Simulation summary

compound	space group	system	functional	electron work function [eV]
Ta₂LaO₆(022̄1) surface	R32	-	r2SCAN	3.4
TiS	P4/nmm	(001) surface	r2SCAN+rVV10	3.9
ScMg3	Pm-3m	(211) surface	r2SCAN	3.5
LaAuAl3	I4mm	(100) surface	r2SCAN	4.0
Pd₂SrAs₂(110) surface	I4/mmm	-	r2SCAN	3.7
IrGe2	P2/m	(101) surface	r2SCAN	4.6
Sn₃NiPr(101) surface	Cmmm	spin polarization neglected	r2SCAN	3.8
Y4ON	P21/m	(101) surface	r2SCAN	3.3